DFT results

At the r2SCAN level, an O atom (bonded to 2 In and 1 Ga; 3.41 Å from the defect) at an O vacancy holding two H (charge 0; as two H on metals; the missing O was bonded to 1 Ga and 2 Zn; nearest metals Ga at 1.8 Å, Zn at 2.0 Å, Zn at 2.8 Å, In at 2.9 Å and Ga at 3.7 Å) in low-density amorphous InGaZnO4 (4.75 g/cm³) (remark: not checked against measurements; a learned potential made the glass; with the core hole its sign may differ) shows an O 1s BE shift (initial state only) vs. mean O BE of the defect-free film of 0.16 eV and an initial-state O 1s core-level binding energy shift relative to the same atom in the defect-free structure of -0.09 eV.

At the r²SCAN+rVV10 level, Co_5 adsorbed on the (2×2) O(hcp)/Ru(0001) surface at 0.25 ML O coverage (lowest total energy among the structures sampled, no cluster-surface reaction) (remark: this method missed its lab check; a larger cell may hold a lower, longer shape; rests on an intact structure that is metastable against reacting with the surface; the slab's magnetism may be an artefact) shows a single-atom removal energy, referenced to an isolated adatom on the surface of 0.54 eV.

At the r2SCAN level, a free-standing 0.61 nm diameter [110] nanowire of NiAl (Pm-3m) (10 atoms per repeat, as Al5Ni5) (remark: magnetic here, unlike the bulk, perhaps spuriously; functionals differ widely on its moments; its moments gain little, and may vanish with more k-points) shows a density of states at the Fermi level of 0.555 states/(eV atom).

At the HSE06 level, diffusion of gallium-site tin via gallium vacancies in hexagonal gallium nitride (path: the lowest for long-range travel within one plane, charge -2) (remark: a rival form or path lies close; not checked against measurements) shows a lowest eigenvalue of the saddle-point elastic dipole tensor relative to the orientation-averaged ground state (positive for lattice expansion) of -6.7 eV, an intermediate principal component of the activation elastic dipole, saddle point minus orientation-averaged ground state (positive if it expands the crystal) of 3.7 eV and a max. principal value of the migration dipole tensor, transition state minus orientational average of the ground state (> 0 for expansion) of 7.6 eV.

According to r2SCAN, an interstitial metal atom, Co, in organosilicate low-k dielectric (SiCOH) with [CH3]/[Si] = 2/3 (ε_F = E_g/2, referenced to the VBM) (remark: not checked against measurements; the glass is a bond-switching model; a higher charge may be more stable) has a preferred charge state of 1 e.

According to r²SCAN+rVV10, the reaction MoO2Cl2 → MoO2Cl* + Cl* (dissociative adsorption) on adsorbate-free Ge(100) reconstructed p(2×2) with buckled dimers (cell cross-section 1.28 nm² parallel to the surface) (remark: this method missed its lab check on barriers) has an activation barrier relative to the adsorbed state of 0.15 eV, a saddle-point energy relative to the separated reactants of -1.38 eV and a reverse activation energy of 0.52 eV.

At the transition-state theory on r²SCAN+rVV10 level, one N2 molecule in organosilicate glass (SiCOH) in porous form (methyl:Si = 2:3, cell formula Si27C18O45H54) (single-cell bottleneck, center-to-nearest-atom distance 2.82 Å in the pristine glass, closest approach 2.87 Å between N and H) (remark: not checked against measurements; the glass is a bond-switching model; may be far too high, as there is hardly a barrier; a lower path may be missing; the top is approximate, as no saddle converged; uncertain by an order of magnitude or more; a real film may be far more permeable) shows a log₁₀ gas permeability in mol·m/(m²·s·Pa), that cell, dilute limit, 25 °C of -11.4, a log₁₀ gas permeability in mol·m/(m²·s·Pa), that cell, dilute limit, 200 °C of -11.9 and a log₁₀ gas permeability in mol·m/(m²·s·Pa), that cell, dilute limit, 400 °C of -12.1.

According to r2SCAN, hydrogen at an interstitial site next to a boron-site vacancy in h-boron nitride (P6_3/mmc, #194) (at the measured lattice, charge -2, C1 symmetry, atom: the defect's H, with 1 N as neighbours) (remark: the structure may be metastable in r2SCAN) has an Einstein frequency along the stiffest axis (all other atoms fixed) of 2624 cm⁻¹, a middle principal Einstein frequency of the atom with the rest of the lattice held fixed of 1265 cm⁻¹ and an Einstein wavenumber along the softest principal axis (all other atoms fixed) of 1048 cm⁻¹.

At the rev-vdW-DF2 on r²SCAN+rVV10 geometries level, the reaction Si-O + HCl → Si-Cl + H-O of one molecule with one Si-O bond in a-SiO2 (one scissile bond of 1.63 Å selected for a low-lying transition state, with 4 O around the target Si and 2 Si around the leaving O, whose other bond is at 122° to it) (remark: the same calculation in r2SCAN+rVV10 missed its lab check on reaction energies; a learned potential made the glass) shows a reaction energy ΔE referenced to the isolated molecule and the bare glass, negative if favorable of 0.36 eV.

At the optB88-vdW//rev-vdW-DF2 level, the (001) surface of Rh2Si (Pnma) (outer planes as cut: Rh/Rh/Si/Rh at depths of 0.0/0.8/1.5/1.7 Å, axes: 5.5 × 3.9 × 7.4 Å) (remark: not checked against measurements) shows a vacuum work function of 5.0 eV.

At the B3LYP-D4/C-PCM level, transition state 1 of the Si(OH)3-OSi(OH)F2 + OH⁻ reaction in water (Si–O scission, cluster model of SiO2) (3 further explicit waters, etchant at 1 mol/L, associative path; at this point: Si-O forms and 2 H transfers) shows a Si–O distance to the leaving group of 1.678 angstrom, an absolute value of the imaginary frequency of 377 cm⁻¹, a bond-forming Si–O distance of 1.835 angstrom and an entering group–reaction centre–leaving group angle of 93 °.

At the ωB97M-V//ωB97X-D3(BJ) level, gaseous Co(CO)2(N2) (name: dicarbonyl(dinitrogen)cobalt) (remark: not checked against measurements) shows an adiabatic electron affinity of 1.03 eV.

At the ωB97X-D3(BJ) level, the gas-phase reaction Si(CH3)3(NHSi(CH3)3) + Si(CH3)(OSiH3)3 → Si(CH3)4 + Si(CH3)3(NHSi(OSiH3)3) (second reactant: a molecular model of a methyl; surface modeled: a low-k organosilicate) shows a ΔS‡ (298 K, 1 bar, singlet path, vs. separated reactants) of -270.0 J/(mol K) and a ΔZPE‡ (singlet, relative to separated reactants) of 16.7 kJ mol⁻¹.

At the a collision-limit estimate on r²SCAN-D4//PBE0-D3(BJ) with Lindemann falloff level, the gas-phase reaction NiCp(NO) → Ni(NO) + Cp (remark: not checked against measurements; the program warned about an electronic state) shows a lg(k_upper / s⁻¹) at 300 °C, 100 Pa of N2 of -19.6.

According to r2SCAN, interstitial S at the asymmetric 52.2° grain boundary (3 -4 0)/(2 -11 10) (Σ75) in fcc Cu (site ranked 57 of 62 from the most stable by a learned potential, 1.04 solute atoms per nm²) (remark: it moved off that site as it relaxed; may depend on the cell's size) has a nearest-neighbor S-Cu distance (shortest) of 2.27 angstrom, a q_Bader(S solute) of -0.81 e and a Voronoi atomic volume at the sulfur solute of 12.1 Å³.

At the r²SCAN with HSE06 band edges level, oxygen-site carbon in rhombohedral yttrium oxyfluoride (R-3m, #166) (remark: a charge may not be stable) shows a zero-phonon line for electron capture in charge state +2 of 3.41 eV, a relaxation energy for electron capture in charge state +2 of 1.35 eV, an average vibrational quantum for electron capture by a centre of charge +2 of 67 meV, a S (Huang–Rhys, lower bound) for e⁻ capture at q = +2 of 20.1, a classical ΔE_b for nonradiative electron capture at charge +2 of 0.78 eV and a photoluminescence linewidth at 300 K for recombination of a conduction-band electron with the defect in charge state +2 of 0.77 eV.

According to r2SCAN, a Zn atom (bonded to 4 O at 1.92 to 2.06 Å) in amorphous indium gallium zinc oxide with an atomic ratio of In:Ga:Zn = 2:2:1 (non-defective cell, melt-quench realization 7) (remark: such values missed their lab check; a learned potential made the glass) has a ⁶⁷Zn quadrupole coupling constant (C_Q) of 16.0 MHz and an asymmetry η_Q of the quadrupole coupling tensor of 0.72.

At the HSE06 on r²SCAN geometries level, an O atom (bonded to 1 In, 1 Ga and 2 Zn; 3.71 Å from the defect) at interstitial H (charge -1; as H on metal; nearest metals Zn at 1.7 Å, Zn at 1.7 Å, Zn at 2.7 Å, In at 2.9 Å and Zn at 3.0 Å) in amorphous indium gallium zinc oxide with an atomic ratio of In:Ga:Zn = 1:1:2 (remark: such values missed their lab check; a learned potential made the glass; usually not the lowest form at this charge) shows a C_Q (e²qQ/h) of ¹⁷O of -2.50 MHz.

At the PBE0-D3(BJ) level, the gas-phase reaction Zr(NMe2)3(NEtMe) → Zr(NMe2)2(NEtMe) + NMe2 shows a Zr-N bond distance to the departing ligand in the reactant complex of 2.057 angstrom, a total Mayer-Wiberg bond order to the leaving ligand of 0.92, a relaxed force constant of the cleaved bond, before cleavage of 261 N/m, a Q_Bader(L), L = leaving ligand, reactant geometry of -0.60 e and a D_e to unrelaxed fragments of 388 kJ mol⁻¹.

According to rev-vdW-DF2//r²SCAN+rVV10, the etch step *Ga + *OH + HF(g) + H2O(g) → *Ga-F + H2O(g) + H2O(g) (HF turning OH into H2O, with H2O as the proton's relay) on GaAs(110), with one OH on each top Ga and one H on each top As (simulation cell with a 1.35 nm² cross-section parallel to the surface) (remark: not checked against measurements; the surface is metastable, as it has a lower form) has a combined adsorption energy of the two reactant molecules before reaction (negative = exothermic) of -1.31 eV, an energy of reaction between the separated reactants and the separated products of -0.20 eV, a reaction energy from the separated reactants to the separated products, at the best site found of -0.38 eV and a reaction energy before product desorption, relative to the separated reactants of -1.51 eV.

According to PBEsol on HSE06 geometries, calcium at an interstitial site in diamond cubic silicon (charge +1, spin 1/2, about C3v symmetry, nucleus: Si with 4 Si at 2.34 to 2.49 Å and 1 Ca at 2.81 Å, 2.81 Å from the atom with the most spin, mean of 3 alike) (remark: probably depends on the cell's size; the isotropic part lacks core polarization) has an isotropic part of the ²⁹Si hyperfine tensor of 2.16 MHz and an anisotropic part b of the silicon-29 hyperfine interaction (where A∥ = a + 2b) of -0.93 MHz.

According to PBE0-D3(BJ), the gas-phase reaction Mg(NMe2)2 + NH3 → Mg(NH2)(NMe2) + HNMe2 (remark: not checked against measurements) has a reaction enthalpy at 298 K of -9.6 kJ mol⁻¹ and a reaction entropy at 298 K and 1 bar of 31 J/(mol K).

According to PBEsol + Boltzmann transport with a constant mean free path, filled skutterudite SrRu4Sb12 (r2SCAN-relaxed structure) (remark: the same calculation in r2SCAN missed its lab check; may not be converged) has a normal Hall coefficient at 295 K (low field, negative for n-type conduction) of 11.4 ×10⁻¹⁰ m³/C.

According to r²SCAN-D4//ωB97X-D3(BJ), the gas-phase dissociative ionization e⁻ + CCl → C + Cl⁺ + 2 e⁻ (remark: not checked against measurements) has a thermochemical onset at 0 K of 17.33 eV.

According to r²SCAN+rVV10//rev-vdW-DF2, Co(CH2CHCH2)(CO)2* dissociation into Co(CH2CHCH2)(CO)* and CO* on the Co/Si-terminated CoSi(100) surface (remark: the same calculation in rev-vdW-DF2 missed its lab check; the barrier may be too low, as DFT didn't follow the whole path; the slab's lower magnetic state isn't used) has a forward barrier E_a,fwd, referenced to the adsorbed reactant of 0.22 eV.

According to r²SCAN + transition-state theory, an O vacancy holding two H in amorphous In-Ga oxide (In:Ga = 1:2) (mean over sites) (remark: a learned potential made the glass; not checked against measurements) has a log10 of the jump rate in Hz at 100 °C, lowest-barrier H hop between metal neighbours, charge state 0 of 2.4, a log10 of the jump rate in Hz at 250 °C, lowest-barrier H hop between metal neighbours, charge state 0 of 5.5 and a log10 of the jump rate in Hz at 400 °C, lowest-barrier H hop between metal neighbours, charge state 0 of 7.2.

According to RPBE ΔSCF on r²SCAN+rVV10 geometries, a Cl atom (bonded to Hf, and to 3 Mo of the surface; one of 2 alike) of intact adsorbed HfCp2Cl2 on adsorbate-free Mo(110) (adsorbate coverage of 0.89 per nm²) (remark: its lab check passed, but had no case like this; at best metastable, as a reacted form is lower) has a Cl 2p3/2 core-electron binding energy (CEBE) from E_F on a scale anchored to one measured line of 199.87 eV.

At the RPBE level, F at the Mo(110)/TiN(001) coincidence interface (solute coverage 1 atom per 0.84 nm², 12:10 coincidence cell, 26.2° rotation, TiN strained -1.9% and -4.1%) (remark: not checked against measurements; an idealized interface, with no sites tried inside the TiN) shows a segregation energy at the most stable site, relative to a substitutional site in bulk Mo (negative = favorable segregation) of -2.97 eV.

According to RPBE on rescaled r²SCAN geometries, a self-supporting film (orientation (001), thickness 1.77 nm) of niobium arsenide (I4_1md, #109) (12 atomic planes, different top and bottom terminations (top: Nb), ordered array of 8.3 N adatoms per nm² on the upper surface, at 300 K, current flow in the poorer-conducting in-plane ⟨100⟩ direction) (remark: not checked against measurements) has a ballistic Landauer conductance per unit width at μ − E_F = -0.2 eV of 8.93 G₀/nm, a ballistic Landauer conductance per unit width at μ − E_F = -0.1 eV of 8.40 G₀/nm, a ballistic Landauer conductance per unit width at μ − E_F = +0.1 eV of 4.92 G₀/nm and a ballistic Landauer conductance per unit width at μ − E_F = +0.2 eV of 3.56 G₀/nm.

At the HSE06 level, F on O's site in amorphous Ga2O3 (at an O site originally bonded to Ga at 1.86 Å, Ga at 1.89 Å, Ga at 1.96 Å) (remark: a learned potential made the glass; not checked against measurements; one site in one model) shows a reaction energy for filling the oxygen vacancy with ½F2 (charge state 0 → +1, Fermi level at the CBM, negative if favorable) of -3.86 eV and a reaction energy for filling the oxygen vacancy with ½F2 (charge state +2 → +1, Fermi level at the CBM, negative if favorable) of -5.07 eV.

According to r²SCAN+rVV10, Na single atom on divacancy-defective freestanding h-BN monolayer (adatom at its adsorption site, supercell with 70 sheet atoms) has an ε_HOMO relative to E_vac on the atom's side of -5.04 eV and a lowest unoccupied molecular orbital (LUMO) energy with respect to the vacuum on the atom's side of the sheet of -3.29 eV.

At the r²SCAN-D4/SMD//B3LYP-D4 level, the solution-phase reaction H2O2 + SiH(OSiH3)3 → H2O + Si(OH)(OSiH3)3 (solvent: water) (1 M undissociated species in pure water, implicit solvent only) (remark: checked against only a few measurements) shows a ΔG at 25 °C of -441.3 kJ mol⁻¹.